- Si3N4 (P63/m), β-Si3N4-type structure, in tension along [10-10], other stresses relaxed: RPBE (remark: not checked against measurements; the crystal gives way abruptly) engineering tensile strain at peak stress 21.2 %
- cubic C1 Si1 (F$\bar{4}$3m, No. 216), under [110] uniaxial tensile stress: DFT (r2SCAN) (remark: not checked against measurements) engineering tensile strain at peak stress 30 %
- cubic C (Fd$\bar{3}$m, No. 227), under [221] uniaxial tensile stress: RPBE (remark: not checked against measurements) engineering tensile strain at peak stress 13.2 %
- Al (Fm-3m), in tension along [210], other stresses relaxed: DFT-PBEsol (remark: not checked against measurements) engineering tensile strain at peak stress 15 %